Calculated properties

According to r2SCAN+rVV10, the etch step *GaCl2 + Cl2(g) → *GaCl2-Cl + Cl (on 1 As), where Cl is shared with Ga (Cl2 splitting its Cl-Cl bond; once the site has reacted with 2 Cl2) on bare GaAs(110) slab (1.35 nm² cell) (remark: the molecule first splits at other atoms; the saddle covers only a later part of the step) has a change in the cell's outward dipole (at the transition state, from the surface before the step) of -0.11 e Å.